Simulation summary

hexagonal ordered Ta$_{0.25}$Nb$_{0.75}$N [P$\bar{6}$m2], N-site F (next to 3 Nb and 3 Ta), substituted fraction x = 1/16; WC; N(E) within ~0.4 eV of E$_F$: 0.261 states/eV per atom
Pt2CdSn [P-6m2]; LAK; N(E) within ~0.4 eV of E$_F$: 0.320 states/eV per atom
α-Ta2C [P-3m1], neutral Ta vacancy, under -1.5% of biaxial strain in the (0001) plane, 27-atom cell; r2SCAN meta-GGA; N(E) within ~0.4 eV of E$_F$: 0.333 states/eV per atom
Hf5CN4 [R-3m], O substituting for N (site 1 of 2), 25% O; GGA-PBEsol; N(E) within ~0.4 eV of E$_F$: 0.312 states/eV per atom
trigonal ordered VSSe$_{0.5}$Te$_{0.5}$ [P3m1], vanadium-site In (next to 3 Se and 3 Te), 25% In doping; DFT-LDA; N(E) within ~0.4 eV of E$_F$: 0.722 states/eV per atom; degree of spin polarisation around E$_F$: -5.89 %; net spin magnetic moment per cell: 1.365 Bohr magnetons; largest on-site spin moment: 0.581 Bohr magnetons
rhombohedral titanium aluminum oxide (Ti$_3$AlO$_6$) [R3]; GGA-PBEsol; N(E) within ~0.4 eV of E$_F$: 0.562 states/eV per atom
trigonal ordered Zr$_{0.5}$Ti$_{0.5}$N [P3m1], neutral vacancy on the N sublattice, supercell of 36 atoms; GGA-PBE; N(E) within ~0.4 eV of E$_F$: 0.347 states/eV per atom
tetragonal Sc-Zr-Ru-Ni compound ScZrRu$_3$Ni$_3$ [P$\bar{4}$m2]; RPBE; N(E) within ~0.4 eV of E$_F$: 1.034 states/eV per atom